Task: estimate the DD-PBE0 on HSE06 geometries result for the N-Zn pair (N_O–Zn_Ga) in ZnGaInO₄ (P2/m) (Ga and Zn ordered in rows, charge +1, spin 1/2, on the O site with 2 Ga and 2 Zn at a mean 1.99 Å, about Cs symmetry, nucleus: Zn with 4 O at 1.91 to 2.01 Å, part of the defect, 3.16 Å from the atom with the most spin) (remark: this charge is never the stable one).
Answer: quadrupole coupling constant of ⁶⁷Zn 10.3 MHz and net spin within the atom's Voronoi cell 0.000 electrons